Computed values

HSE06 with spin–orbit coupling run on Cu₄HfTe₄ (space group I4̄2m), n-type carriers finished: S at carrier concentration 1e+18 cm⁻³ and T = 600 K = -660 μV K⁻¹, S at carrier concentration 1e+19 cm⁻³ and T = 600 K = -462 μV K⁻¹, S at carrier concentration 1e+20 cm⁻³ and T = 600 K = -267 μV K⁻¹, S at carrier concentration 1e+21 cm⁻³ and T = 600 K = -99 μV K⁻¹